Calculated properties

Crystal & Space group & System & Theory & V/N [Å^3/atom] \\
\hline
Co2FeAl & Fm-3m & -2.4% uniaxial strain along [001] & EAM (force field) & 12.1 \\
rhombohedral AlScY$_{2}$S$_{6}$ & R3 & - & optB88-vdW & 21.7 \\